Calculated properties

monoclinic MnLa4Se7 in Cm, #8
functional: r2SCAN+rVV10 shifted to the HSE06 gap
computed onset–gap separation (E_onset − E_gap): 0.74 eV
threshold energy for direct absorption of 10 per micrometer: 3.16 eV
α at 589 nm (direct transitions only): 0.79 per μm
limiting efficiency of a 0.5-micrometre-thick solar cell based on the direct absorption spectrum: 13.3 %

tetragonal CuTl2PSe4 in I-4, #82
functional: r2SCAN+rVV10 shifted to the HSE06 gap
computed onset–gap separation (E_onset − E_gap): 0.23 eV
threshold energy for direct absorption of 10 per micrometer: 2.21 eV
α at 589 nm (direct transitions only): 6.0 per μm
limiting efficiency of a 0.5-micrometre-thick solar cell based on the direct absorption spectrum: 23.5 %

orthorhombic Ta4GaTe6Se2 in Imm2, #44
functional: r2SCAN+rVV10 shifted to the HSE06 gap
computed onset–gap separation (E_onset − E_gap): 0.45 eV
threshold energy for direct absorption of 10 per micrometer: 1.18 eV
α at 589 nm (direct transitions only): 22 per μm
limiting efficiency of a 0.5-micrometre-thick solar cell based on the direct absorption spectrum: 15.6 %

tetragonal PuP2S6 in P42/m, #84
functional: r2SCAN+rVV10 shifted to the HSE06 gap
computed onset–gap separation (E_onset − E_gap): 0.09 eV
threshold energy for direct absorption of 10 per micrometer: 1.74 eV
α at 589 nm (direct transitions only): 16 per μm
limiting efficiency of a 0.5-micrometre-thick solar cell based on the direct absorption spectrum: 30.6 %

Cs3TbBi2Te6 in C2/m
functional: r2SCAN+rVV10 shifted to the HSE06 gap
remark: 4f levels left out
computed onset–gap separation (E_onset − E_gap): 0.22 eV
threshold energy for direct absorption of 10 per micrometer: 2.51 eV
α at 589 nm (direct transitions only): 0.00 per μm
limiting efficiency of a 0.5-micrometre-thick solar cell based on the direct absorption spectrum: 12.5 %

monoclinic InZnNa2F8 in P2/m, #10
functional: r2SCAN shifted to the HSE06 gap
computed onset–gap separation (E_onset − E_gap): 0.04 eV
threshold energy for direct absorption of 10 per micrometer: 2.08 eV
α at 589 nm (direct transitions only): 12 per μm
limiting efficiency of a 0.5-micrometre-thick solar cell based on the direct absorption spectrum: 23.3 %

monoclinic MgSb2S4 in C2/m, #12
functional: r2SCAN+rVV10 shifted to the HSE06 gap
computed onset–gap separation (E_onset − E_gap): 0.52 eV
threshold energy for direct absorption of 10 per micrometer: 3.10 eV
α at 589 nm (direct transitions only): 0.00 per μm
limiting efficiency of a 0.5-micrometre-thick solar cell based on the direct absorption spectrum: 9.4 %

Fe3OF5 in P21
functional: r2SCAN+U shifted to the HSE06 gap
computed onset–gap separation (E_onset − E_gap): 0.18 eV
threshold energy for direct absorption of 10 per micrometer: 3.07 eV
α at 589 nm (direct transitions only): 0.96 per μm
limiting efficiency of a 0.5-micrometre-thick solar cell based on the direct absorption spectrum: 9.3 %

orthorhombic TmSmS3 in Pnma, #62
functional: r2SCAN shifted to the HSE06 gap
remark: 4f levels left out
computed onset–gap separation (E_onset − E_gap): 0.55 eV
threshold energy for direct absorption of 10 per micrometer: 3.08 eV
α at 589 nm (direct transitions only): 1.0 per μm
limiting efficiency of a 0.5-micrometre-thick solar cell based on the direct absorption spectrum: 13.0 %

orthorhombic Pb4TeSe3 in Cmmm, #65
functional: r2SCAN+rVV10 shifted to the HSE06 gap
computed onset–gap separation (E_onset − E_gap): 0.51 eV
threshold energy for direct absorption of 10 per micrometer: 1.77 eV
α at 589 nm (direct transitions only): 28 per μm
limiting efficiency of a 0.5-micrometre-thick solar cell based on the direct absorption spectrum: 13.5 %

tetragonal AgHoTe2 in P-421m, #113
functional: r2SCAN+rVV10 shifted to the HSE06 gap
remark: 4f levels left out
computed onset–gap separation (E_onset − E_gap): 0.52 eV
threshold energy for direct absorption of 10 per micrometer: 2.55 eV
α at 589 nm (direct transitions only): 2.7 per μm
limiting efficiency of a 0.5-micrometre-thick solar cell based on the direct absorption spectrum: 19.1 %

tetragonal HgMgSi2As4 in I-4, #82
functional: r2SCAN shifted to the HSE06 gap
computed onset–gap separation (E_onset − E_gap): 0.17 eV
threshold energy for direct absorption of 10 per micrometer: 2.36 eV
α at 589 nm (direct transitions only): 5.3 per μm
limiting efficiency of a 0.5-micrometre-thick solar cell based on the direct absorption spectrum: 26.9 %